[HSE06] Ba2Sc2O5 (P4/mmm), at 3 GPa: ΔV/V = -2.473 %